compound	symmetry	system	method	remark	result
amorphous multicomponent oxide with In, Ga and Zn cations in a mole ratio of 5:1:6	-	O atom (bonded to 1 Ga and 2 Zn; 2.93 Å from the defect) at interstitial H (charge -1; as a hydroxyl; nearest metals In at 2.7 Å, Zn at 2.7 Å, Ga at 2.8 Å, Zn at 2.8 Å and Zn at 3.3 Å)	LAK on r²SCAN geometries	such values missed their lab check; a learned potential made the glass; it may ionize in a larger cell; metals trap two of the electrons, and in HSE06 such forms are almost never as stable as charge +1	¹⁷O quadrupole coupling constant (C_Q) 4.91 MHz
Si3N4-covered Si(001)	-	Si atom (bonded to 1 F at 1.65 Å, 1 N at 1.76 Å and 2 Si at 2.35 to 2.42 Å; bonded to the added F; 1.1 Å into the Si from the interface) at an N vacancy with added 2 F (charge +1; 0.2 Å into the Si from the interface) in a stack	r²SCAN ΔSCF on HSE06 geometries	atoms' shifts narrowly missed their lab check; one small model of the interface; the frozen core made Si's shifts 12% too large in test molecules	Si 2p BE shift (zero at the mean line inside defect-free Si) 2.32 eV
amorphous In-Ga oxide (In:Ga = 2:1)	-	In atom (bonded to 7 O; 3.62 Å from the defect) at interstitial H (charge -1; as H on metal; nearest metals In at 2.0 Å, In at 2.0 Å, Ga at 3.0 Å, Ga at 3.2 Å and In at 3.5 Å)	LAK on r²SCAN geometries	such values missed their lab check, which had only other elements; a learned potential made the glass; usually not the lowest form at this charge; includes a lasting rearrangement of the glass	QCC C_Q for In-115 109 MHz
bare Mo(110)	-	C atom (bonded to H, 2 C and Ru, and to Mo of the surface) of intact adsorbed RuCp2, coverage 0.89 per nm²	r²SCAN ΔSCF on r²SCAN+rVV10 geometries	its lab check passed, but had no case like this; partly dissociated, with a bond stretched by over 18%	C 1s binding energy (referenced to the Fermi level, calibrated to one measured line) 284.35 eV
tetragonal P4mm PbZr0.5Ti0.5O3(001) ferroelectric capacitor with Cu(001) electrodes under short-circuit boundary conditions	-	16 cation planes thick, ending in (Zr,Ti)O2 below and PbO above, ordered alloy, fcc Cu strained to fit the film, single domain, polarized away from the top interface, planes counted from the interface that the polarization points away from	r²SCAN+rVV10	not checked against measurements; an interface reacted	out-of-plane polar off-centering of cations relative to anions in cation plane 1 0.88 Å; out-of-plane polar off-centering of cations relative to anions in cation plane 2 0.36 Å; out-of-plane polar off-centering of cations relative to anions in cation plane 3 0.44 Å; out-of-plane polar off-centering of cations relative to anions in cation plane 4 0.33 Å; out-of-plane polar off-centering of cations relative to anions in cation plane 5 0.46 Å; out-of-plane polar off-centering of cations relative to anions in cation plane 6 0.34 Å
reaction of Ru(OH)2Cl2 with H2O to form Ru(OH)3Cl and HCl in the gas phase	-	-	transition-state theory with Eckart tunneling on PW6B95-D3(BJ)//ωB97X-D3(BJ)	the same calculation in ωB97M-V missed its lab check on rates; overstated, as the saddle lies below the reactants	common logarithm of the high-pressure limiting rate coefficient in cm³ molecule⁻¹ s⁻¹ at 100 °C -14.0; common logarithm of the high-pressure limiting rate coefficient in cm³ molecule⁻¹ s⁻¹ at 200 °C -14.0; common logarithm of the high-pressure limiting rate coefficient in cm³ molecule⁻¹ s⁻¹ at 300 °C -13.9; common logarithm of the high-pressure limiting rate coefficient in cm³ molecule⁻¹ s⁻¹ at 400 °C -13.8
Si vacancy with added 3 H near the interface of SiO2 on the polar faces of 4H-SiC	-	0.7 Å inside 4H-SiC from interface 1, SiO2/4H-SiC on the (0001) Si face	HSE	one site in one model; one charge is only metastable; this method missed its lab check	Fermi level above the 4H-SiC VBM at which charge states +1 and 0 have equal formation energy -0.05 eV
HfZrO4	Pc	F on O's site next to Y on Hf's site, polar orthorhombic phase, Hf and Zr in alternate (001) planes, charge -1, spin 1/2, on the O site with 1 Hf and 2 Zr at a mean 2.11 Å, about C1 symmetry, nucleus: Zr with 7 O at 2.07 to 2.21 Å, 3.31 Å from the atom with the most spin	r²SCAN on HSE06 geometries	hardly checked against measurements for such a metal; this charge is never the stable one; much of the isotropic part may be the PAW potential's error; the isotropic part is numerically unsure by about 3 MHz; the orbital term is left out, and may be large; the isotropic part lacks core polarization; in a test radical the isotropic part was over 25% off the all-electron value	⁹¹Zr isotropic hyperfine coupling constant 20.9 MHz
substitutional Ga on the Ti site in amorphous Ti35Al15N50	-	mean of the per-site values	r²SCAN	not checked against measurements; a learned potential made the glass; some hops don't start from their lowest state; only 2 sites gave a value; sites were chosen for an easy hop of the host's atom	hopping barrier to a neighbouring vacant Ti site 0.52 eV
(101) surface of α-cristobalite SiO2 with a single-silanol density of 4.9 nm⁻²	-	surface O atom (bonded to H and Si, and to Ga of the adsorbate; donating an H bond to O; level with the adsorbate-free surface's top heavy atom) beside intact adsorbed Ga(iPr)3, θ = 0.61 nm⁻²	r²SCAN+rVV10	-	bonded O–H distance 0.97 Å; bonded O–Si distance 1.64 Å; O–Ga bond length to the adsorbate 2.19 Å; H···acceptor distance of the hydrogen bond donated to O 2.18 Å
reaction Co(EtCp)2(g) + 5 CH3CH2OH(g) → Co(s) + 5 CH3CHO(g) + 7 C2H4(g)	-	-	optB88-vdW//rev-vdW-DF2	this method missed its lab check, putting depositions too far uphill	ΔE_elec of reaction 5.92 eV; Gibbs free energy of reaction at 200 °C and 1 bar partial pressure of each gas 0.22 eV; Gibbs free energy of reaction at 300 °C and 1 bar partial pressure of each gas -0.79 eV; Gibbs free energy of reaction at 400 °C and 1 bar partial pressure of each gas -1.80 eV
amorphous multicomponent oxide with In, Ga and Zn cations in a mole ratio of 3:2:1	-	O atom (neighbours Ga at 1.89 Å (which has 4 O), Ga at 1.90 Å (3 O), In at 2.14 Å (5 O), In at 2.45 Å (6 O); 2.51 Å from the defect) at an O vacancy holding one H (charge +1; as H on metal; the missing O was bonded to 2 In and 2 Ga; nearest metals Ga at 1.8 Å, Ga at 2.1 Å, In at 2.5 Å, In at 2.6 Å and In at 3.6 Å)	HSE06 ΔSCF on r²SCAN geometries	not checked against measurements; a learned potential made the glass; without the cell's charged background, about 0.2 eV higher per unit of positive charge	O 1s XPS binding energy shift vs. the mean over O atoms in the defect-free film 0.91 eV